First-principles data

Calculations on an interstitial carbon atom in baddeleyite (ZrO2) (charge +1, spin 1/2, about C1 symmetry, nucleus: Zr with 7 O at 2.04 to 2.26 Å, 3.02 Å from the atom with the most spin) with HSE06 (remark: this charge is never the stable one) yield a ⁹¹Zr nuclear quadrupole coupling constant (NQCC) of -15.9 MHz, an asymmetry parameter of the electric-field-gradient (EFG) tensor of 0.62, a Voronoi spin population of the atom of 0.017 electrons, a PAW-sphere s spin population of the atom of 0.005 electrons, a site-projected net spin of p character (PAW sphere) of 0.001 electrons and a d contribution to the site's PAW-sphere spin magnetisation of 0.012 electrons.

With r2SCAN on HSE06 geometries, we obtain for an interstitial nitrogen atom in ordered Hf0.5Zr0.5O2 [Pc, monoclinic] (polar orthorhombic phase, Hf and Zr in alternate (001) planes, charge +2, spin 1/2, about C1 symmetry, nucleus: Zr with 6 O at 2.06 to 2.25 Å and 1 N at 2.16 Å, 2.16 Å from the atom with the most spin) a ⁹¹Zr nuclear quadrupole coupling constant (NQCC) of -39.4 MHz and a Voronoi spin population of the atom of -0.004 electrons.